Simulation summary

Compound, Space group, System, Method, Remark, Result
C₂Tl₂Y₃, No. 166, -, r²SCAN, -, rigidity modulus 29 GPa; Young's modulus of elasticity 75 GPa
O₃RaTi, No. 194, -, r²SCAN+rVV10, -, volume 13.6 Å³ per atom
Ba₄K₂Ni₅O₁₈Te, No. 164, -, r²SCAN+U, -, volume 13.7 Å³ per atom
Mg₂SnTe₄, No. 82, compare: mixture, LDA against the same mixture relaxed again, -, LDA decomposition energy (compound minus competing-phase mixture) 90 meV per atom
TaWCoTl, I4/mmm, -, r²SCAN, -, calculated energy gap 0.00 eV
As₁₆Ga₂In₁₂LiMgMn, No. 5, -, r²SCAN+rVV10, -, total magnetic moment per atom 0.12 μB per atom
CuS₁₂TlZn₁₀, No. 8, -, r²SCANh, -, calculated energy gap 1.31 eV
GeMg₃Nd₆Se₁₄, No. 143, -, r²SCAN, -, enthalpy of formation -1.77 eV/atom
Ir2ZnAl2, P-3m1, (01-11) surface, r²SCAN, "on (01−11), next to Ir", r2SCAN CH₄(g) dissociative chemisorption barrier 0.86 eV; energy of the CH₄ dissociation transition state with the r2SCAN functional 0.86 eV; final-state energy for CH₄ dissociation onto adjacent sites (r2SCAN) 0.43 eV
Cr₂P, No. 11, (011)-oriented surface, r²SCAN, -, surface energy γ 1.16 J/m2
B33 HfNi, Cmcm, "double counting: fixed, kelvin: 600, wavelength: 633", r²SCAN+DMFT at 600 K with a fixed double counting, -, "band gap in the paramagnetic state (DMFT optics) 0.0 eV; reflectance at a wavelength of 633 nm from dynamical mean-field theory 56 %; optical absorption coefficient α at λ = 633 nm (DMFT) 66.4 per μm; conductivity spectral weight from 0 to 0.5 eV in DMFT, normalised to its band-theory value 100 %; DMFT solar absorptance of a flat metal surface 40 %; daylight transmittance of a 10 nm film of the metal from dynamical mean-field theory 23 %"
Ag₂Lu₁₁O₃₆Y₁₁, No. 1, -, r²SCAN, -, volume 14.3 Å³ per atom